Simulation summary

When O-site C (CO) in amorphous Ta–O (28.6 at.% Ta and 71.4 at.% O) (arithmetic mean over sites) is calculated with HSE06 hybrid DFT (remark: this method failed its lab check; a learned potential made the glass; often metastable), the donor level (+/0) above E$_{v}$ is 3.34 eV, the donor level (+/0) below E$_{c}$ is 1.55 eV, the acceptor level (0/-) above E$_{v}$ is 3.72 eV, the acceptor level (0/-) below E$_{c}$ is 1.17 eV, the transition level (+/-) above E$_{v}$ is 3.53 eV and the transition level (+/-) below E$_{c}$ is 1.36 eV.

When Y-site Gd (GdY) in amorphous Y–O (40 at.% Y and 60 at.% O) (arithmetic mean over sites) is calculated with HSE06 hybrid DFT (remark: this method failed its lab check; a learned potential made the glass), the donor level (+/0) above E$_{v}$ is 0.75 eV and the donor level (+/0) below E$_{c}$ is 4.45 eV.